First-principles data

Calculations on a ruthenium dopant on a cobalt site in CoPt6In (space group Pmmm) (substituted fraction x = 1/4) with r2SCAN (remark: doubtful) yield a ΔE_sub of 0.6 eV.